Simulation summary

In4Al3As2P5 (R3m, no. 160)
functional: CAM-B3LYP
computed band gap: 3.91 eV

InGa4P2As3 (R3m, no. 160), -1.2% biaxial strain in the (0001) plane
functional: r2SCANh
computed band gap: 1.66 eV

LaCuNiP2 (I-4m2)
functional: DFT (LDA)
computed band gap: 0.00 eV

Ag2HgGeTe2S2 (C2, no. 5)
functional: DFT-HSE06
computed band gap: 0.71 eV